crystal	space group	method	heat of formation [eV/atom]
BiCu₂O₄	No. 70	r2SCAN+U	-0.87
K₂MnBr₆	No. 14	r2SCAN+U+rVV10	-1.29
Ca4AuGa	C2/c	r²SCAN	-0.47
Sc₄IrZn	No. 216	r²SCAN	-0.55
Ca5Bi3	P63/mcm	r2SCAN+rVV10	-1.04
Ra₂ZnBi₂	No. 72	r2SCAN+rVV10	-0.84
PdAgZn₄	No. 12	r²SCAN	-0.22
YRuZn₄	No. 216	r²SCAN	-0.33